1. dysprosium ruthenium boride DyRu3B2 (P6/mmm): r²SCAN hyperbolic spectral bandwidth Δ(ħω) 0.00 eV
2. RuNbTa$_6$ (I4/mmm, #139): r²SCAN hyperbolic spectral bandwidth Δ(ħω) 0.00 eV
3. AlBaF$_6$ (R$\bar{3}$m, #166): r²SCAN hyperbolic spectral bandwidth Δ(ħω) 0.18 eV
4. PtMgCe (P$\bar{6}$2m, #189): r²SCAN hyperbolic spectral bandwidth Δ(ħω) 0.00 eV
5. MnCo5 (P-62m): r²SCAN hyperbolic spectral bandwidth Δ(ħω) 0.00 eV
6. AlNi$_8$ (I4/mmm, #139): r²SCAN hyperbolic spectral bandwidth Δ(ħω) 0.00 eV
7. Pt$_5$La (P6/mmm, #191): r²SCAN hyperbolic spectral bandwidth Δ(ħω) 0.00 eV
8. Ru$_3$HoB$_2$ (P6/mmm, #191): r²SCAN hyperbolic spectral bandwidth Δ(ħω) 0.09 eV
9. AuRh$_2$Mg$_3$ (Cmmm, #65): r²SCAN hyperbolic spectral bandwidth Δ(ħω) 0.00 eV
10. Pd5Se2 (C2/c): r²SCAN hyperbolic spectral bandwidth Δ(ħω) 0.00 eV
11. AlCo$_3$Si$_5$ (C2/c, #15): r²SCAN hyperbolic spectral bandwidth Δ(ħω) 0.00 eV
12. Cu$_5$NiMg$_6$ (Immm, #71): r²SCAN hyperbolic spectral bandwidth Δ(ħω) 0.00 eV